Simulation summary

Calculations on the reaction Ru(tmm)(CO)3 → Ru(tmm)(CO)2* + CO* (Ru(tmm)(CO)3 = tricarbonyl(trimethylenemethane)ruthenium) at a full inhibitor layer of phenylphosphonic acid (bound by PhPO3H2 → PC6H6O3* + ½ H2; 4.5 per nm²), less one molecule per cell, on bare TiN(100) surface (supercell area of 1.78 nm²) with rev-vdW-DF2//r2SCAN+rVV10 (remark: not checked against measurements) yield an energy of the adsorbed products relative to the separated reactants of 0.28 eV.

With optB88-vdW//r2SCAN+rVV10, we obtain for the reaction Ru(acac)2* + H2 → RuH(acac)* + Hacac on amorphous WO3 with 4.1 OH per nm² (a model of tungsten's native oxide), carrying the product of O-H* + Ru(acac)3 → O-Ru(acac)2* + Hacac (supercell area of 1.46 nm²) (remark: not checked against measurements; one patch of a glass that a learned potential made; the precursor's own reaction is doubtful) an energy of the adsorbed products relative to the separated reactants of 0.79 eV, a reaction energy from the separated reactants to the separated products of 1.55 eV and a by-product desorption energy of 0.76 eV.

Calculations on the reaction C4H7O2* + H2O → nPrCOOH + OH* at a full inhibitor layer of butanoic acid (bound by nPrCOOH → C4H7O2* + ½ H2; 6.1 per nm²) on Cu(111) (clean surface) (supercell area of 1.48 nm²) with r2SCAN+rVV10 (remark: this method missed its lab check on layers' densities and losses) yield an energy of the adsorbed products relative to the separated reactants of 0.04 eV, a reaction energy from the separated reactants to the separated products of 0.94 eV, a ΔE, separated reactants → separated products, annealed surface of 0.47 eV and a by-product desorption energy of 0.90 eV.

Calculations on the reaction Mo(PhEt)2 → C16H19Mo* + H* (by C-H scission; Mo(PhEt)2 = bis(ethylbenzene)molybdenum) on bare C54-TiSi2(001) (1.57 nm² cell) with RPBE//r2SCAN+rVV10 (remark: not checked against measurements; a structure isn't fully relaxed; the slab has a lower form) yield an energy of the adsorbed products relative to the separated reactants of -0.61 eV.

Calculations on the reaction CCTBA → Co2(CO)5(C6H10)* + CO (CCTBA = dicobalt hexacarbonyl tert-butylacetylene) on SiOCH model surface of methylated a-SiO2 (2.8 Si-CH3/nm², 1.4 OH/nm²) (supercell area of 1.45 nm²) with HSE06-D3(BJ)//r2SCAN+rVV10 (remark: not checked against measurements; its electronic state is in doubt; one patch of a glass that a learned potential made; the slab may have a lower form) yield a reaction energy from the separated reactants to the separated products of 0.47 eV.

With rev-vdW-DF2//r2SCAN+rVV10, we obtain for the reaction Ru(PhEt)(Et-chd·H)* + H2 → RuH(PhEt)* + Et-chd·H2 on amorphous HfO2 (6.7 OH/nm²) after the reaction O-H* + Ru(PhEt)(Et-chd) → O-Ru(PhEt)(Et-chd·H)* (supercell area of 1.19 nm²) (remark: not checked against measurements; one patch of a glass that a learned potential made; the precursor's own reaction is doubtful) an energy of the adsorbed products relative to the separated reactants of 0.86 eV, a reaction energy from the separated reactants to the separated products of 0.99 eV and a by-product desorption energy of 0.12 eV.

With r2SCAN+rVV10, we obtain for the reaction O-H* + MoO2Cl2 → O-MoO2Cl* + HCl at a full inhibitor layer of octylphosphonic acid (bound by OctPO3H2 → OctPO3H2*; 4.5 per nm²) on amorphous Al2O3 with 7.2 OH/nm² (supercell area of 1.11 nm²) (remark: not checked against measurements; one patch of a glass that a learned potential made; the reference layer relaxed to a lower form; the slab has a lower form) a reaction energy from the separated reactants to the separated products of 2.08 eV.

With r2SCAN+rVV10, we obtain for the reaction Hf(NEtMe)4 → Hf(NEtMe)3* + NEtMe* (Hf(NEtMe)4 = tetrakis(ethylmethylamido)hafnium) on clean distorted cubic-phase TaN(100) (supercell area of 1.54 nm²) (remark: not checked against measurements; a structure isn't fully relaxed; the ideal slab's distortion is peculiar to this cell) an energy of the adsorbed products relative to the separated reactants of -4.25 eV.

With rev-vdW-DF2//r2SCAN+rVV10, we obtain for the reaction Mo(CO)6 → Mo(CO)5* + CO* at a full inhibitor layer of 3-hexyne (bound by hexyne → C6H9* + ½ H2; 3.3 per nm²), less one molecule per cell, on Mo(110) (clean surface) (supercell area of 1.54 nm²) (remark: not checked against measurements; other bonds change too; the inhibitors move aside, over an unknown barrier) an energy of the adsorbed products relative to the separated reactants of -3.06 eV.

With rev-vdW-DF2//r2SCAN+rVV10, we obtain for the reaction Ru(PhEt)(Et-chd·H)* + H2 → Ru(Et-chd·H)(H2)* + PhEt (with further changes of bonds) on β-Si3N4(0001) with 6.0 OH and 6.0 NH per nm², carrying the product of O-H* + Ru(PhEt)(Et-chd) → O-Ru(PhEt)(Et-chd·H)* (1.50 nm² cell) (remark: not checked against measurements; other bonds change too; the slab has a lower form) a reaction energy from the separated reactants to the separated products of -0.13 eV.

Calculations on the reaction Ru(tmm)(CO)3 → Ru(tmm)(CO)2* + CO (Ru(tmm)(CO)3 = tricarbonyl(trimethylenemethane)ruthenium) at a full inhibitor layer of bis(dimethylamino)dimethylsilane (bound by SiMe2(NMe2)2 + H* → SiC4H12N* + C2H7N; 2.0 per nm²) on a-MoO3 surface (4.1 OH nm⁻²) representing the native oxide of molybdenum (supercell area of 1.46 nm²) with rev-vdW-DF2//r2SCAN+rVV10 (remark: not checked against measurements; one patch of a glass that a learned potential made) yield an energy of the adsorbed products relative to the separated reactants of 1.27 eV and a reaction energy from the separated reactants to the separated products of 1.32 eV.

With optB88-vdW//r2SCAN+rVV10, we obtain for the reaction Mo(PhEt)2 → Mo(PhEt)* + PhEt (Mo(PhEt)2 = bis(ethylbenzene)molybdenum) on 4H-SiC(0001), with one OH on each top Si atom (0.98 nm² cell) (remark: not checked against measurements; on the hexagonally stacked one of this polytype's two terraces) a reaction energy from the separated reactants to the separated products of 1.02 eV.

Calculations on the reaction [C4H9S]* + MoCl5 → Cl* + [C4H9S]MoCl4 at a full inhibitor layer of butanethiol (bound by BuSH → C4H9S* + H*; 3.6 per nm²) on clean CoSi2(111) terminated by a Si-Co-Si trilayer (supercell area of 1.10 nm²) with r2SCAN+rVV10 (remark: not checked against measurements; other bonds change too) yield an energy of the adsorbed products relative to the separated reactants of -1.36 eV and a reaction energy from the separated reactants to the separated products of 0.33 eV.

Calculations on the reaction O-H* + HfCl4 → O-HfCl3* + HCl at a full inhibitor layer of butylphosphonic acid (bound by BuPO3H2 → PC4H10O3* + H*; 2.8 per nm²) on w-CoO(0001) with a bridging OH density of 5.7 × 10¹⁴ cm⁻² (Co native oxide model) (supercell area of 1.40 nm²) with r2SCAN+rVV10 (remark: not checked against measurements; other bonds change too) yield an energy of the adsorbed products relative to the separated reactants of -1.52 eV and a reaction energy from the separated reactants to the separated products of -1.17 eV.

Calculations on the reaction [C2H3O2]* + MoO2Cl2 → Cl* + [C2H3O2]MoO2Cl* at a full inhibitor layer of acetic acid (bound by AcOH → C2H3O2* + ½ H2; 7.2 per nm²) on Pt(111) (clean surface) (supercell area of 1.67 nm²) with r2SCAN+rVV10 (remark: not checked against measurements; a product has no bond to the surface, and might desorb) yield an energy of the adsorbed products relative to the separated reactants of -0.41 eV.

Calculations on the reaction Ru(tmm)(CO)3 → Ru(CO)3* + tmm* (Ru(tmm)(CO)3 = tricarbonyl(trimethylenemethane)ruthenium) on bare NiAl(110) (0.92 nm² cell) with optB88-vdW//r2SCAN+rVV10 (remark: not checked against measurements) yield a ΔE_rxn (separated reactants → adsorbed products, surface annealed) of -1.70 eV.

With RPBE//r2SCAN+rVV10, we obtain for the reaction C4H9S* → C4H9* + S* at a full inhibitor layer of butanethiol (bound by BuSH + OH* → C4H9S* + H2O; 3.8 per nm²) on amorphous RuO2 film on Ru(0001) bearing 3.8 OH/nm² (model of the native oxide on Ru) (supercell area of 1.57 nm²) (remark: r2SCAN+rVV10 missed its lab check on layers' densities and losses; a structure isn't fully relaxed; its electronic state is in doubt; one patch of a glass that a learned potential made; the products may lie far above their lowest places) a ΔE_rxn to the adsorbed products of 1.28 eV.

Calculations on the reaction [C4H9S]* + MoCl5 → Cl* + [C4H9S]MoCl4 at a full inhibitor layer of butanethiol (bound by BuSH → C4H9S* + ½ H2; 6.1 per nm²), less one molecule per cell, on W(110) (clean surface) (supercell area of 1.48 nm²) with optB88-vdW//r2SCAN+rVV10 (remark: not checked against measurements; the reference layer relaxed to a lower form) yield a reaction energy from the separated reactants to the separated products of 0.08 eV.

With rev-vdW-DF2//r2SCAN+rVV10, we obtain for the reaction CoCp(CO)2 → Co(CO)2* + C5H5* (CoCp(CO)2 = dicarbonyl(cyclopentadienyl)cobalt) at a full inhibitor layer of acetylacetone (enol) (bound by Hacac → C5H7O2* + ½ H2; 2.7 per nm²) on Co(0001) (clean surface) (supercell area of 1.47 nm²) (remark: not checked against measurements; the inhibitors move aside, over an unknown barrier) an energy of the adsorbed products relative to the separated reactants of 0.74 eV.

Calculations on the reaction O-H* + Hf(NMe2)4 → O-Hf(NMe2)3* + HNMe2 (Hf(NMe2)4 = tetrakis(dimethylamido)hafnium) at a full inhibitor layer of aniline (bound by aniline + OH* → C6H6N* + H2O; 3.3 per nm²) on hexagonal La2O3(0001) surface with a hydroxyl density of 10.0 OH/nm² (supercell area of 1.20 nm²) with r2SCAN+rVV10 (remark: not checked against measurements; a product has no bond to the surface, and might desorb; a surface atom is drawn up, over an unknown barrier; the slab has a lower form; the surface has many forms, and lower ones may exist) yield an energy of the adsorbed products relative to the separated reactants of 1.29 eV.

With HSE06-D3(BJ)//r2SCAN+rVV10, we obtain for the reaction butanal → butanal* (bound by its C and its O, with one of the surface's OH pulled off it and onto the C) on OH-covered Cu2O(100) (5.6 bridging OH per nm²), a model for native Cu oxide (supercell area of 1.43 nm²) (remark: not checked against measurements) an energy of the adsorbed products relative to the separated reactants of -0.95 eV.

With rev-vdW-DF2//r2SCAN+rVV10, we obtain for the reaction [C3H4F3S]* + Ru(tmm)(CO)3 → [C3H4F3S]Ru(tmm)(CO)2* + CO (Ru(tmm)(CO)3 = tricarbonyl(trimethylenemethane)ruthenium) at a full inhibitor layer of CF3C2H4SH (bound by CF3C2H4SH → C3H4SF3* + ½ H2; 5.7 per nm²), less one molecule per cell, on Ru(0001) (clean surface) (supercell area of 1.57 nm²) (remark: not checked against measurements; other bonds change too; the reference layer relaxed to a lower form) an energy of the adsorbed products relative to the separated reactants of -0.14 eV.